Crystal; Symmetry; Functional; Reflectance at 450 nm [%]; Reflectance at 550 nm [%]; Reflectance at 633 nm [%]; Reflectance at 650 nm [%]
monoclinic Ir4Ru2Ni3; #12; r2SCAN; 74; 76; 77; 77
tetragonal Zn2CuRh; #123; r2SCAN; 50; 50; 48; 48
tetragonal InNi2Sc3; #123; r2SCAN; 41; 41; 40; 41
MgRh6Zn5; Immm; r2SCAN; 50; 45; 45; 48
orthorhombic Pd4Zr3P3; #62; r2SCAN; 50; 51; 51; 51
orthorhombic Co3TiSc2; #65; r2SCAN; 56; 51; 47; 46
orthorhombic VTa; #63; r2SCAN; 62; 64; 62; 61
orthorhombic AuSrBaGe3; #69; r2SCAN; 41; 43; 43; 42
cubic La12GeSi6; #204; r2SCAN; 49; 56; 57; 57
TaIr3Ga2; P4/mmm; r2SCAN; 45; 55; 51; 50
CaAg8Al4; I4/mmm; r2SCAN; 65; 65; 69; 70
tetragonal Ni3Co; #139; r2SCAN; 68; 66; 67; 67
orthorhombic Zn2Ag3La; #63; r2SCAN; 56; 64; 63; 63
orthorhombic RhLa2Se; #63; r2SCAN+rVV10; 38; 42; 43; 42
tetragonal Pt4RhNi5; #123; r2SCAN; 66; 69; 72; 72
monoclinic InMg3Sr; #11; r2SCAN; 69; 66; 65; 64
Sc5Pd4Zn; P4/mmm; r2SCAN; 27; 38; 57; 60
tetragonal Ga2CuPd; #123; r2SCAN; 64; 68; 70; 71
ZrCuGeSb; P4/nmm; r2SCAN; 44; 50; 48; 48
tetragonal Al4ZnPt3Y2; #115; r2SCAN; 44; 56; 68; 69
tetragonal ZnRh5Ti4; #123; r2SCAN; 50; 46; 44; 44
Sc2HfPd3; Cmmm; r2SCAN; 23; 41; 57; 59
orthorhombic CdPtPd2; #65; r2SCAN; 58; 64; 67; 68
tetragonal Bi3Pd4Sr2As; #115; r2SCAN; 31; 46; 60; 62